O monovacancy near the interface of ZnO(112̄0) capped with amorphous Al₂O₃, layer: amorphous Al₂O₃, distance from interface 2: 3.5 Å, bonded atoms: 3 Al by TASK (remark: one site in one model; one charge is only metastable; not converged with the cell's size; the same calculation in HSE06 missed its lab check) → Fermi level position above the ZnO VBM where the stable charge state changes between +1 and 0 2.46 eV